Calculations on RhW in Pmma, #51 with AM05 yield a mean density of states in a window of roughly ±0.4 eV centred on E_F of 0.712 states/eV per atom and a frequency of the highest optical mode at Γ in the computed cell of 224.4 cm-1.